According to GGA-PBEsol, Ta2Si6CGe7 (P3m1) has a V/N of 20.2 A^3/atom.